{"compound": "ZnO:Nb (P63mc, [Nb] = 2.6×10²¹ cm⁻³, 6.25% of Zn sites)", "system": "neutral dopants in a periodic supercell, undoped r2SCAN lattice parameters, without SOC", "method": "HSE06 on r2SCAN geometries", "remark": "not checked against measurements; one dopant per cell can't show mixed charge states", "free electrons per dopant": 1}
{"compound": "3C-SiC (space group F-43m) with 1.56% of the C atoms replaced by As (7.6×10²⁰ cm⁻³)", "system": "neutral dopants in a periodic supercell, undoped r2SCAN lattice parameters, without SOC", "method": "HSE06 on r2SCAN geometries", "remark": "not checked against measurements", "free electrons per dopant": 1, "computed band gap of the pristine host [eV]": 2.223}
{"compound": "In-site-doped In2O3 (Ia-3) with [Si]/([Si] + [In]) = 3.12% (9.5×10²⁰ cm⁻³)", "system": "neutral dopant in a periodic supercell, site coordinated by 6 O, undoped r2SCAN lattice parameters, site symmetry -3, without SOC", "method": "r²SCAN", "remark": "not checked against measurements; another form is close in energy, and other methods may prefer it", "free electrons per dopant": 1}
{"compound": "InGaZnO4 (R3m) with Nb on 6.25% of the Zn sites (7.7×10²⁰ cm⁻³)", "system": "crystal with Ga and Zn in separate layers, periodic array of neutral dopants, at the undoped r2SCAN lattice, no spin-orbit coupling", "method": "LAK on r2SCAN geometries", "remark": "not checked against measurements; one dopant per cell can't show mixed charge states; dopant states pin the Fermi level, so the carrier count is an estimate", "free electrons per dopant": 1.39}
{"compound": "3C-SiC (space group F-43m) doped with 1.5×10²¹ cm⁻³ Te occupying 3.12% of the Si sites", "system": "neutral impurities periodically arranged on sites of -43m symmetry, undoped crystal's r2SCAN cell dimensions, no spin-orbit interaction", "method": "TASK on r2SCAN geometries", "remark": "not checked against measurements; another form is close in energy, and other methods may prefer it", "free electrons per dopant": 2}
{"compound": "Zr-substituted In2O3 (Ia-3, 6.25% of the In sublattice, dopant concentration 1.9×10²¹ cm⁻³)", "system": "neutral dopant in a periodic supercell, site coordinated by 6 O, undoped r2SCAN lattice parameters, site symmetry 2, without SOC", "method": "r²SCAN", "remark": "not checked against measurements; another form is close in energy, and other methods may prefer it", "free electrons per dopant": 1}
{"compound": "InGaZnO4 (R3m) containing 1.4×10²¹ cm⁻³ of Sn_Ga defects (11.1% of Ga sites)", "system": "crystalline, Ga and Zn in distinct layers, ordered neutral dopants, lattice constants fixed at pristine r2SCAN values, SOC neglected", "method": "r²SCAN", "remark": "not checked against measurements", "free electrons per dopant": 1}
{"compound": "β-Ga2O3 (C2/m) with H on 2.78% of the O sites (1.6×10²¹ cm⁻³)", "system": "periodic array of neutral dopants, site beside 3 Ga (1 of them tetrahedral), at the undoped r2SCAN lattice, site symmetry m, no spin-orbit coupling", "method": "LAK on r2SCAN geometries", "remark": "not checked against measurements; another form is close in energy, and other methods may prefer it", "free electrons per dopant": 1}
{"compound": "InGaZnO4 (R3m) containing 1.4×10²¹ cm⁻³ of Ge_Ga defects (11.1% of Ga sites)", "system": "crystalline, Ga and Zn in distinct layers, ordered neutral dopants, lattice constants fixed at pristine r2SCAN values, SOC neglected", "method": "r²SCAN", "remark": "not checked against measurements", "free electrons per dopant": 1}
{"compound": "InGaZnO4 (R3m) containing 1.4×10²¹ cm⁻³ of Zr_In defects (11.1% of In sites)", "system": "crystalline, Ga and Zn in distinct layers, ordered neutral dopants, lattice constants fixed at pristine r2SCAN values, SOC neglected", "method": "HSE06 on r2SCAN geometries", "remark": "not checked against measurements", "free electrons per dopant": 1, "computed band gap of the pristine host [eV]": 2.995}
{"compound": "heavily sulfur-doped GaAs (F-43m, 1.4×10²¹ dopant atoms/cm³ on 6.25% of the arsenic sites)", "system": "neutral dopants in a periodic supercell, undoped r2SCAN lattice parameters, without SOC", "method": "r²SCAN", "remark": "not checked against measurements", "free electrons per dopant": 1}
{"compound": "Ti-substituted In2O3 (Ia-3, 6.25% of the In sublattice, dopant concentration 1.9×10²¹ cm⁻³)", "system": "neutral dopant in a periodic supercell, site coordinated by 6 O, undoped r2SCAN lattice parameters, site symmetry 2, without SOC", "method": "LAK on r2SCAN geometries", "remark": "not checked against measurements; another form is close in energy, and other methods may prefer it; one dopant per cell can't show mixed charge states", "free electrons per dopant": 1}
{"compound": "Si (Fd-3m) with Te on 1.56% of the Si sites (7.7×10²⁰ cm⁻³)", "system": "periodic array of neutral dopants, at the undoped r2SCAN lattice, no spin-orbit coupling", "method": "r²SCAN", "remark": "not checked against measurements", "free electrons per dopant": 2}
{"compound": "Ti-doped InGaZnO4 (R3m, 6.25% of Zn sites, 7.7×10²⁰ cm⁻³)", "system": "crystalline, Ga and Zn in distinct layers, ordered neutral dopants, lattice constants fixed at pristine r2SCAN values, SOC neglected", "method": "TASK on r2SCAN geometries", "remark": "not checked against measurements", "free electrons per dopant": 2}
{"compound": "crystalline Si3Ge (P-4m2) with 2.5×10²⁰ cm⁻³ of Sb impurities at 2.08% Ge-site occupancy", "system": "ordered alloy supercell, periodic charge-neutral doping, pristine r2SCAN lattice constants, SOC not included", "method": "r²SCAN", "remark": "not checked against measurements", "free electrons per dopant": 1}
{"compound": "crystalline germanium (Fd-3m) with 8.1×10²⁰ cm⁻³ of arsenic impurities occupying 1.85% of the lattice sites", "system": "periodic charge-neutral doping, pristine r2SCAN lattice constants, SOC not included, using the L-valley conduction band edge", "method": "HSE06 on r2SCAN geometries", "remark": "not checked against measurements", "free electrons per dopant": 1}